| crystal | symmetry | method | remark | result |
|---|---|---|---|---|
| rhombohedral Bi1 F6 K3 | R3, No. 146 | vdW-DF-cx | doubtful | reciprocal of the direction-averaged inverse hole effective mass 6.155 m_0 |
| rhombohedral In1 O12 Sc6 Y1 | R-3, No. 148 | PBEsol | doubtful | reciprocal of the direction-averaged inverse hole effective mass 1.987 m_0 |
| rhombohedral Au1 Rb3 S1 Se1 | R3c, No. 161 | HLE16 | doubtful | reciprocal of the direction-averaged inverse hole effective mass 8.189 m_0 |
| LuYO4 | Cm | r2SCAN | doubtful | reciprocal of the direction-averaged inverse hole effective mass 2.095 m_0 |
| tetragonal Al1 Ga1 Se5 | I-4, No. 82 | r2SCAN | doubtful | reciprocal of the direction-averaged inverse hole effective mass 0.721 m_0 |
| rhombohedral La1 O6 Sr2 Ta1 | R-3, No. 148 | PBEsol | doubtful | reciprocal of the direction-averaged inverse hole effective mass 3.119 m_0 |
| CdPbSSe | R3m | LDA | - | reciprocal of the direction-averaged inverse hole effective mass 0.585 m_0 |
| GaAl2N2P | Cm | MGGAC | - | reciprocal of the direction-averaged inverse hole effective mass 0.441 m_0 |
| monoclinic Al2 Ga1 In1 S1 Se1 Te2 | Cm, No. 8 | r²SCAN+D3(BJ) | - | reciprocal of the direction-averaged inverse hole effective mass 0.474 m_0; highest zone-center phonon frequency of the computed cell 380.0 cm⁻¹; energy of mixing ΔE_mix (reference states: In3GaTe2SeS and Al3GaTe2SeS, both in space group Cm) -9.909 meV per atom |
| orthorhombic As1 Bi1 Ca2 Mg1 | Cmc21, No. 36 | PBEsol | - | reciprocal of the direction-averaged inverse hole effective mass 0.213 m_0; modulus of rigidity (Hill average) 27.07 GPa; Young's modulus E in the Hill approximation 66.50 GPa; polycrystalline Poisson's ratio ν (Hill average) 0.228; isotropic aggregate VP 4.019 km s⁻¹ |
| orthorhombic Be1 S2 Zn1 | Pmn21, No. 31 | SG4 | doubtful | reciprocal of the direction-averaged inverse hole effective mass 0.713 m_0 |
| monoclinic Mg3 S3 Te1 Zn1 | Pm, No. 6 | LDA | - | reciprocal of the direction-averaged inverse hole effective mass 0.370 m_0 |